First-principles data

Task: estimate the r2SCAN meta-GGA result for the hafnium tantalum niobium carbide Hf$_2$TaNb$_2$C$_5$ (C2/m).
Answer: volume 11.6 Å³ per atom

Task: estimate the SevenNet-l3i5 (machine-learned potential) result for the cobalt zirconium silicide Co$_2$ZrSi$_2$ (I4/mmm) (-2% biaxial strain in the (110) plane).
Answer: volume 13.3 Å³ per atom